{"formula": "RbNa₂Bi", "sg": "Fm-3m, No. 225", "xc": "an eight-band fit to HSE06 with spin-orbit coupling", "effective Kane energy in the fit to HSE06's bands [eV]": 10.90, "mass of the lowest empty band at Γ in the fit to HSE06's bands [m₀]": 0.014, "heavy holes' mass along [100] in the fit to HSE06's bands [m₀]": 0.56}